{"compound": "NbCo4Mo", "space_group": "C2/m", "method": "r2SCAN", "calculated energy band gap [eV]": 0.00}
{"compound": "In5PAs3Sb", "space_group": "Imm2", "method": "r2SCAN+rVV10", "V/N [A^3/atom]": 28.8}
{"compound": "PtPdSb4", "space_group": "Imma", "method": "PET-MAD-S 1.6 (machine-learned potential)", "remark": "doubtful: it relaxed to a cell whose proportions differ from the given one's by over 8%", "maximum zone-centre phonon frequency ω_max of the modelled cell [cm^-1]": 140.4, "energy per atom referenced to the P4/mmm atomic arrangement [meV/atom]": -1.740}
{"compound": "Au4Ag3CdIn", "space_group": "P1", "method": "PET-OMat-S (machine-learned potential)", "V/N [A^3/atom]": 18.6}
{"compound": "In2AuSb", "space_group": "Amm2", "method": "r2SCAN", "remark": "doubtful: it includes the strain energy of another functional's geometry", "enthalpy of formation [eV/atom]": -0.12}
{"compound": "C28H12F4N4O2S2", "space_group": "P-1", "system": "at 4 gigapascals", "method": "HSE06+D3", "remark": "doubtful", "hole eff. mass (directional harmonic avg.) [m_0]": 1.045}
{"compound": "Ti6Al2C", "space_group": "Fm-3m", "method": "LAK", "remark": "doubtful: it includes the strain energy of another functional's geometry", "enthalpy of formation [eV/atom]": -0.43}
{"compound": "Hf2Si", "space_group": "P-62m", "method": "HSE12", "V/N [A^3/atom]": 19.0}
{"compound": "Sn3SeTe2", "space_group": "P-3m1", "method": "r2SCAN", "V/N [A^3/atom]": 30.5}
{"compound": "La2FeRhGe4", "space_group": "Amm2", "system": "+0.75% biaxial strain in the (010) plane", "method": "PBEsol", "remark": "doubtful: the average over energy may be far from the value at the Fermi level itself, and can even change the other way", "electronic density of states near the Fermi level (within about 0.2 eV) [states/eV per atom]": 0.494}
{"compound": "Sn2InN", "space_group": "R3m", "method": "PET-OMAD-S (machine-learned potential)", "lowest optical-branch frequency at the BZ center (negative for an imaginary mode) [cm^-1]": -46.35}
{"compound": "MgInF5", "space_group": "C2/c", "method": "HSE06", "calculated energy band gap [eV]": 6.99}
{"compound": "Ti10Mn8FeMo", "space_group": "I4/mmm", "method": "PBEsol", "bulk modulus K [GPa]": 198}
{"compound": "LiGeBiSe3", "space_group": "P3m1", "method": "MACE-MPA-0 (machine-learned potential)", "remark": "without LO-TO splitting", "maximum zone-center phonon frequency (no LO-TO splitting) [cm^-1]": 243}
{"compound": "KCu4As3", "space_group": "P4/mmm", "method": "optPBE-vdW", "enthalpy of formation [eV/atom]": -0.10}
{"compound": "LuHf2NbO8", "space_group": "I-4m2", "method": "mBJ", "hole eff. mass (directional harmonic avg.) [m_0]": 5.091}
{"compound": "WC-type RuB", "system": "uniaxially strained by +1.6% along [11-20], zero transverse strain", "method": "r2SCAN", "average distance from each atom to its closest neighbor [Å]": 2.184, "shortest B–X distance (X in the first shell) [Å]": 2.184, "longest B–X distance (X = first-shell neighbor) [Å]": 2.193}
{"compound": "LiMoPO", "space_group": "Pmma", "method": "r2SCAN", "V/N [A^3/atom]": 14.3}
{"compound": "Mg2Pt4B", "space_group": "Cmmm", "method": "HSE06", "remark": "doubtful: it includes the strain energy of another functional's geometry", "enthalpy of formation [eV/atom]": -0.74}
{"compound": "FeSn4", "space_group": "P4/mcc", "system": "+1% isotropic strain within the (001) plane", "method": "HSE06", "electronic density of states near the Fermi level (within about 0.2 eV) [states/eV per atom]": 0.139}
{"compound": "LiAgScAlS4", "space_group": "I-4", "method": "LDA", "calculated minimum direct energy gap [eV]": 2.402}
{"compound": "TaAg4", "space_group": "C2/m", "method": "BLYP", "remark": "doubtful: it includes the strain energy of another functional's geometry", "enthalpy of formation [eV/atom]": 0.48}
{"compound": "RbPbIBr2", "space_group": "Cmc21", "method": "HSE06", "enthalpy of formation [eV/atom]": -1.35}
{"compound": "Mn3FeZn2Al2", "space_group": "Fmmm", "method": "MACE-MPA-0 (machine-learned potential)", "bulk modulus K [GPa]": 123}